DFT results

Crystal	Symmetry	System	Method	Remark	Result
Zr2TiPd2Ni2As4	P1	neutral As-on-Ni antisite (site 1 of 2), 33-atom cell, from the pure elements	DFT-HSE06	doubtful: it includes the strain energy of another functional's geometry	defect formation enthalpy ΔHf 3.14 eV
Pd2YMg	P4/mmm	-	DFT-r2SCAN	-	mean density of states in a window of roughly ±0.2 eV centred on EF 0.373 states/eV per atom; Fermi velocity averaged over the Fermi surface 7.164 10⁵ m/s
ordered Hg0.375Zn0.625Te	Cm	neutral point defect V_Te (site 3 of 6), relative to the pure elements, supercell of 32 atoms	r2SCAN+SOC	doubtful: it includes the strain energy of another functional's geometry	defect formation enthalpy ΔHf 3.32 eV
ordered Hf0.5Zr1.5N	P-3m1	neutral point defect Zr_i, relative to the pure elements, supercell of 36 atoms	DFT-HSE06	doubtful: it includes the strain energy of another functional's geometry	defect formation enthalpy ΔHf 6.04 eV
Ti3AlB4	Pmmm	neutral B-on-Al antisite, 32-atom cell	DFT-PBEsol	-	mean density of states in a window of roughly ±0.4 eV centred on EF 0.426 states/eV per atom
Ga3In2Mg3	C2/m	-	DFT-PBEsol	-	volume per atom 20.3 A^3/atom
Zn4HgS2Te3	Cm	(010) slab, thickness t = 8.3 Å	vdW-DF3-opt1	doubtful: it includes the strain energy of another functional's geometry	surface formation energy 0.35 J m-2
Sb2Te5	C2/m	-	rVV10	-	mean interlayer distance 7.005 angstrom
Al2RhW	Cmmm	-	MS-PBEl	-	volume per atom 14.3 A^3/atom
Cu3SbTe4	I-42m	(100) slab, thickness t = 9.0 Å	DFT (LDA)	-	work function Φ 5.07 eV
Nb2CuCS2	P3m1	(11-20) surface, 6.6 Å film	DFT-PBEsol	-	mean density of states in a window of roughly ±0.2 eV centred on EF 0.335 states/eV per atom
D03 GaFe3	Fm-3m	point defect As_Fe (next to 4 Fe and 4 Ga), sublattice concentration 1/24	optPBE-vdW	doubtful	net magnetic moment of the simulation cell (spin only) 48.83 Bohr magnetons